{"formula": "Rh2Si", "sg": "Pnma", "case": "Co2Si-type structure, axes b < a < c, in tension along [001], other stresses relaxed", "xc": "r²SCAN", "volume change at 15% tensile strain [%]": 3.3, "volume change at 17.5% tensile strain [%]": 4.0, "volume change at 20% tensile strain [%]": 4.7, "volume change at 22.5% tensile strain [%]": 5.4}
{"formula": "Ru", "sg": "P63/mmc", "case": "in shear on (11-20) along [0001], other stresses relaxed", "xc": "r²SCAN", "remark": "past the first instability in r2SCAN", "change in volume when sheared to 14% strain [%]": 1.2, "change in volume when sheared to 17.5% strain [%]": 1.8, "change in volume when sheared to 19.2% strain [%]": 2.0, "change in volume when sheared to 21% strain [%]": 2.3}